Calculated properties

We ran RPBE on rescaled r2SCAN geometries on C trapped at a vacancy of Ti in TiN (space group Fm-3m) (remark: not checked against measurements) and found that its log₁₀(N_vac/N_host) for a trapped C fraction of 0.5 at T = 100 °C is -14.5, its log₁₀(N_vac/N_host) for a trapped C fraction of 0.5 at T = 400 °C is -8.0 and its log₁₀(N_vac/N_host) for a trapped C fraction of 0.5 at T = 800 °C is -4.9.